| Formula | Space group | Case | Functional | Remark | Result |
|---|---|---|---|---|---|
| Pd₄Sr₃Sb₄ | Immm, #71 | - | r2SCAN+rVV10 | - | magnetic moment 0.00 μB/atom |
| NbAgK₂S₄ | Fddd, #70 | - | DFT-HSE06 | - | calculated least direct gap 3.06 eV |
| AlMnMgO₄ | Imma, #74 | - | DFT-r2SCAN | - | largest atomic moment 3.27 μB; magnetisation 0.00 T; lead of parallel spins over the best other order -60 meV per magnetic atom |
| Sc₅Se₅S₂ | C2/m, #12 | - | r2SCAN+rVV10 | - | magnetic moment 0.00 μB/atom |
| Nb₂Pb₂O₇ | Cmc2₁, #36 | - | DFT-HSE06 | - | volume 14.3 Å³/atom |
| InNb | I4/mmm, #139 | - | r2SCAN+rVV10 | - | shear modulus 39 GPa; Young's modulus 104 GPa |
| ordered BaZr₀.₁₂₅Ti₀.₈₇₅O₃ | I4mm, #107 | neutral V(O) defect, μ_O at the O-rich limit | DFT-r2SCAN | - | formation energy 5.13 eV |
| CuC3H2O4·H2O | Pmn21 | - | r2SCAN+U+rVV10 | - | formation energy -0.89 eV/atom |
| MgCu₂SiS₄ | Pmn2₁, #31 | - | the study of doping limits (r2SCAN, against HSE06's band edges) | - | n-type doping limit below the conduction-band bottom 1.94 eV; p-type doping limit above the valence-band top 0.21 eV |
| MnSr₂As₂ | Ibam, #72 | - | DFT-r2SCAN | - | largest atomic moment 3.99 μB; magnetisation 0.00 T; lead of parallel spins over the best other order -215 meV per magnetic atom |
| HfTeSe | P2₁/m, #11 | - | r2SCAN+D4 | - | shear modulus 18 GPa; Young's modulus 44 GPa |
| CuTa2Te4 | Pm | (10-1) surface | DFT-r2SCAN | - | surface energy 0.28 J/m2 |
| Co₃Ca₂O₈ | C2/m, #12 | - | DFT-r2SCAN | - | shear modulus 61 GPa; Young's modulus 161 GPa |
| Zr₇N₈(-212) surface | P-1, #2 | - | DFT-r2SCAN | - | adsorption energy of whole H2 in r2SCAN -0.13 eV |
| Sn₇NiBa₂₄O₄₀ | I-4, #82 | - | DFT-r2SCAN | the magnetic order is undecided | largest atomic moment 1.90 μB; magnetisation 0.03 T; size of the spin polarisation at Fermi level 90 %; lead of parallel spins over the best other order 0.0 meV per magnetic atom |
| Cs2Zn3S4 | Ibam | - | DFT-r2SCAN | - | volume 25.7 Å³/atom |